Calculated properties

r2SCAN gives a substitutional W impurity in diamond-cubic Ge in Fd-3m (neutral, 2 unpaired electrons) a distance of the tungsten atom from its nominal lattice position of 0.00 angstrom. r2SCAN gives W on Ga's site in zinc-blende GaP in F-43m (charge -1) a distance of the tungsten atom from its nominal lattice position of 0.00 angstrom. r2SCAN predicts that W replacing Al in w-AlN (charge +1, 2 unpaired electrons) has a distance of the tungsten atom from its nominal lattice position of 0.19 angstrom.